crystal	symmetry	theory	DD-r2SCANH minimum direct gap minus fundamental gap [eV]
CoAsS	P2$_1$3	DD-r²SCANH with spin-orbit coupling	0.33
Cd$_2$CP$_2$O$_6$Cl$_2$·5H$_2$O	P-1	DD-r²SCANH with spin-orbit coupling	0.22
KSbP$_2$Se$_6$	P2$_1$	DD-r²SCANH with spin-orbit coupling	0.09